DFT results

compound & space group & case & functional & remark & result \\
\hline
fluorinated wurtzite ZnO(0001), with 5.6 bridging F per nm², after replacing 5.5 O per nm² by 2 F each & - & 1.08 nm² cell & HSE06//r2SCAN+rVV10 & the polar slab has an unscreened field & modification-induced vacuum level shift, measured against the potential deep inside the slab 1.13 eV \\
low-density a-InGaZnO₄ (ρ = 5.24 g/cm³) & - & Ga atom (bonded to 4 O; 3.22 Å from the defect) at interstitial H (charge +1; as a hydroxyl; nearest metals Zn at 2.6 Å, Zn at 2.6 Å, In at 2.8 Å, In at 2.9 Å and Ga at 3.2 Å) & r²SCAN & such values missed their lab check; a learned potential made the glass & gallium-71 quadrupolar coupling C_Q 20.8 MHz; quadrupolar asymmetry parameter ηQ 0.61 \\
Σ35 (513)[11-2] symmetric tilt grain boundary in rock-salt HfN & - & - & r²SCAN & - & largest interstitial void radius, measured to the nearest nucleus 2.18 Å \\
the aqueous cleavage of the Si-O bond of SiF3-OSi(CH3)3 (a cluster model of a silylated oxide or low-k film) by water (helped by H3PO4) & - & 3 further explicit waters, etchant at 1 mol/L, associative path & ωB97M-V/C-PCM//B3LYP-D4 & this method missed its lab check & free energy of the Si–O bond-breaking transition state TS4 relative to the isolated reactants at 25 °C 72.9 kJ mol⁻¹; ΔG(separated reactants → product complex) at 25 °C 32.9 kJ mol⁻¹ \\
an adatom of Se on free-standing monolayer PdSe2 (pentagonal) & - & - & HSE & depends on the cell's size; a hybrid suits the metal reservoir poorly; not checked against measurements & energy of formation when neutral, from solid selenium 0.74 eV; zero-charge formation energy in Se-rich growth conditions 0.74 eV; zero-charge formation energy in Pd-rich growth conditions 1.39 eV \\
wurtzite GaN & P63mc & Na on Ga's site, charge +1, spin 3/2, about C3v symmetry, nucleus: Na with 4 N at 2.22 to 2.23 Å, part of the defect, 2.23 Å from the atom with the most spin & PBEsol on HSE06 geometries & - & ²³Na NQCC -0.59 MHz; atomic spin population (Voronoi partitioning) 0.054 electrons \\
H interstitial in amorphous In-Zn-O (In:Zn = 5:1) & - & averaged over sites & HSE06 (relaxed in HSE06) & a learned potential made the glass; not checked against measurements; the RPA puts such levels lower in energy; some of its traps are shallow in r2SCAN, and may ionise in a larger cell & transition level (+/-) below Ec -1.10 eV; CTL (+1/-1) depth from the CBM, including any downhill hop at each charge -1.12 eV \\
surface dissociation step Ti(NH)F₃* + * → Ti(NH)F₂* + F* on N/Ti-terminated TiN(100) & - & - & rev-vdW-DF2 & - & stretched Ti-F bond length in the TS geometry (bond breaking) 3.52 Å; abs(ν_imag) at the TS, rigid slab 119 cm⁻¹; q_ads(TS), net Bader charge -1.12 e; zero-point energy contribution to the forward activation barrier -0.03 eV \\
bare m-WO₃(001) surface & - & ordered monolayer of the carboxylic acid C13H26O2 (R-COOH → RCOO* + H*, R = dodecyl, H* on a surface anion), molecular coverage 1.84 nm⁻², 1 per periodic cell & rev-vdW-DF2 & not checked against measurements; protons moved, so the layer isn't quite the equation's product & grafting energy per molecule from the vapour onto the ungrafted surface (favourable when negative) -2.10 eV; area-normalized reaction energy with respect to the uncoated substrate and the vapor (negative values favorable) -3.9 eV/nm² \\
RhH(CO)₄ adsorbed on the Rh(111) surface & - & - & r2SCAN+rVV10//rev-vdW-DF2 & the same calculation in rev-vdW-DF2 missed its lab check on binding energies; a bond is so stretched that an adsorbate may be little more than its pieces; some starts fell apart, so it may be short-lived; the slab's lower magnetic state isn't used & harmonic Gibbs free energy of adsorption at 10 Pa and 200 °C -3.01 eV; harmonic Gibbs free energy of adsorption at 10 Pa and 300 °C -2.71 eV; harmonic Gibbs free energy of adsorption at 10 Pa and 400 °C -2.42 eV \\
amorphous Ga-Zn oxide (Ga:Zn = 1:5) & - & H atom (neighbours Ga at 1.59 Å (which has 3 O), Zn at 1.82 Å (3 O); nearest O at 2.62 and 2.88 Å) at an O vacancy holding two H (charge +1; as two H on metals; the missing O was bonded to 2 Ga and 1 Zn; nearest metals Ga at 1.7 Å, Zn at 1.8 Å, Ga at 2.9 Å, Zn at 3.5 Å and Zn at 3.5 Å) & LAK on r2SCAN geometries & a learned potential made the glass; this form is never the stable one in HSE06 & ¹H isotropic hyperfine coupling constant 41.2 MHz; principal ¹H hyperfine coupling constant of least magnitude 38.4 MHz; ¹H HFCC (intermediate-magnitude principal component) 39.8 MHz; ¹H hyperfine coupling tensor principal component (largest in magnitude) 45.4 MHz \\
NiSi & Pnma & MnP-type structure, axes b < a < c, in compression along [100], other stresses relaxed & r²SCAN & - & volumetric strain (expansion positive) under 12% compressive strain -3.9 %; volumetric strain (expansion positive) under 12.5% compressive strain -3.3 %; volumetric strain (expansion positive) under 12.8% compressive strain -2.5 %; volumetric strain (expansion positive) under 13% compressive strain -0.2 %; volumetric strain (expansion positive) under 14% compressive strain -0.1 % \\
elemental tantalum & Im3̄m & self-supporting film (orientation (110), thickness 0.7 nm), 3-atomic-layer slab, ordered Cl adsorption on the top side at a coverage of 6.5 × 10¹⁴ atoms/cm² & RPBE on rescaled r2SCAN geometries & not checked against measurements & chlorine adsorption energy ΔE_ads per adatom (referenced to ½ Cl₂, negative if favorable, without zero-point correction) -2.86 eV \\
clean monoclinic HfO₂(1̄11) & - & reaction SiMe3(NMe2) → SiMe3* + NMe2* (dissociative adsorption), 1.31 nm² supercell & r2SCAN+rVV10 & this method missed its lab check on barriers & surface reaction barrier from the adsorbed reactant, E_act 0.44 eV; transition-state energy relative to the separated reactants -0.97 eV; activation energy of the reverse reaction 0.52 eV; overall energy barrier (largest rise from any state to a later one) 0.44 eV \\
dissociation of an isolated GaCl₂I molecule into GaClI and Cl⁻ upon capture of a free electron & - & - & PBE0-D3(BJ)//ωB97X-D3(BJ) & not checked against measurements & thermodynamic threshold (T = 0 K) 0.45 eV \\
(112̄0)-oriented 180° domain wall in BN with the wurtzite structure & - & armchair inversion domain boundary, -4% biaxial strain perpendicular to the c axis & r2SCAN+rVV10 & - & mean B bond length inside a domain 1.524 Å; mean B bond length at the domain wall 1.514 Å; mean B bond length at the transition state for domain-wall motion 1.511 Å \\